Sb6Se2Te7 (Cm), 2D sheet, 1 layer / HSEsol / computed band gap: 1.01 eV
SrCuO2 (Cmcm), Si incorporated on the Cu sublattice, 1 in 8 / r²SCAN / density of states within about 0.4 eV of the Fermi level: 0.174 states/eV per atom
Pd5Zn (P-62m) / r²SCAN / density of states within about 0.2 eV of the Fermi level: 1.324 states/eV per atom
ZrRuGe (Pnma) / vdW-DF (remark: doubtful: the average over energy may be far from the value at the Fermi level itself, and can even change the other way) / density of states within about 0.4 eV of the Fermi level: 0.515 states/eV per atom
Ag2TeS (Cmc21), neutral H interstitial, 32-atom cell, from the pure elements / r²SCAN / formation energy: 0.33 eV
AcScO3 (R-3c), neutral Ac vacancy defect, 40-atom cell / GAM / net spin moment of the cell: 3 μB / largest spin moment on one atom: 0.201 μB
Hf2Pt2AlBi (I-42d) / vdW-DF (remark: doubtful: it includes the strain energy of another functional's geometry) / formation energy: -0.79 eV/atom
CoPt2Pd (R-3m), (11-20) surface, 8.1 Å film / HSE06 / density of states within about 0.2 eV of the Fermi level: 0.380 states/eV per atom / spin polarisation near the Fermi level: -41.37 % / largest spin moment on one atom: 2.485 μB
Ra2CaSeO6 (Fm-3m), (110) surface, 8.8 Å film / PBEsol / electron affinity: 3.46 eV
Sr2AgGa3Ge4 (P-4m2) / PBEsol / density of states within about 0.4 eV of the Fermi level: 0.321 states/eV per atom
Sc4HfN4 (R-3m) / r²SCAN / lattice constant a: 3.201 Å / lattice constant c: 39.37 Å
Nb3CN2 (P-62m) / PBEsol / lowest optical phonon at the zone centre (negative if imaginary): 227.0 cm⁻¹